First-principles data

iron orthogermanate (Fe2GeO4) [I41/a] was studied in r2SCAN+U, where its VB1–VB2 splitting in the spin channel of the VBM equals 0.06 eV. C6H20CuMnO16 [P-1] was studied in r2SCAN+U+rVV10 shifted to the HSE06 gap, where its static refractive index n(0) equals 1.57, its ion-clamped dielectric constant equals 2.46, its refractive index at a wavelength of 589 nm equals 1.58, its long-wavelength Δn equals 0.168, its Δn(589 nm) equals 0.181 and its Abbe number equals 54.